DFT results

| Crystal | Space group | Case | Theory | Density of states within about 0.4 eV of the Fermi level [states/eV per atom] |
|---|---|---|---|---|
| Au5CuBi | P4/mmm | Ag incorporated on the Bi sublattice (Ag_Bi), 1 of 4 replaced | PBEsol | 0.336 |